Calculated properties

Compound, Space group, Theory, ΔEf [eV/atom]
SrCaTi2O6, I-42m, DFT (LDA), -3.59
ScTe, Fm-3m, DFT-PBEsol, -1.16